Calculated properties

PBEsol ΔSCF on r2SCAN+rVV10 geometries predicts that a surface Mo atom (bonded to 10 Mo, and to Al of the adsorbate; 0.1 Å below the adsorbate-free surface's top heavy atom) beside intact adsorbed AlMeCl2 on bare (110)-oriented molybdenum surface (coverage 0.89 × 10¹⁴ cm⁻²) (remark: its lab check passed, but had no case like this; at best metastable, as a reacted form is lower) has a core-level Mo 3d5/2 binding energy (from the Fermi level, calibrated to one measured line) of 227.45 eV and a core-level Mo 3d5/2 binding-energy shift (relative to the substrate's own line) of -0.45 eV.